Computed values

formula  space group  method  result
Ti<sub>5</sub>MoGa<sub>3</sub>  P6<sub>3</sub>/mcm  r2SCAN  mean Bader charge on titanium atoms 0.93 e; mean Bader charge on molybdenum atoms -0.32 e; mean Bader charge on gallium atoms -1.44 e
Mg<sub>2</sub>PtNpO<sub>8</sub>  Cmmm  r2SCAN  mean Bader charge on magnesium atoms 1.77 e; mean Bader charge on platinum atoms 2.00 e; mean Bader charge on neptunium atoms 2.84 e; mean Bader charge on oxygen atoms -1.05 e
CsPd(SO<sub>4</sub>)<sub>2</sub>  P-1  r2SCAN  mean Bader charge on cesium atoms 0.93 e; mean Bader charge on palladium atoms 1.26 e; mean Bader charge on sulfur atoms 4.03 e; mean Bader charge on oxygen atoms -1.28 e
CaCu<sub>6</sub>As<sub>4</sub>  I4/mmm  r2SCAN  mean Bader charge on calcium atoms 1.43 e; mean Bader charge on copper atoms 0.22 e; mean Bader charge on arsenic atoms -0.69 e
Tm(OH)<sub>2</sub>Cl  P2<sub>1</sub>/m  r2SCAN+rVV10  mean Bader charge on thulium atoms 2.25 e; mean Bader charge on oxygen atoms -1.33 e; mean Bader charge on hydrogen atoms 0.59 e; mean Bader charge on chlorine atoms -0.77 e
SmCoGa<sub>2</sub>  Cmmm  r2SCAN  mean Bader charge on samarium atoms 1.54 e; mean Bader charge on cobalt atoms -0.60 e; mean Bader charge on gallium atoms -0.47 e
Sr<sub>3</sub>Mg<sub>2</sub>Zn<sub>9</sub>  Immm  r2SCAN  mean Bader charge on strontium atoms 1.30 e; mean Bader charge on magnesium atoms 1.42 e; mean Bader charge on zinc atoms -0.75 e
Mg<sub>7</sub>Zr  P-6m2  r2SCAN  mean Bader charge on magnesium atoms 0.79 e; mean Bader charge on zirconium atoms -4.92 e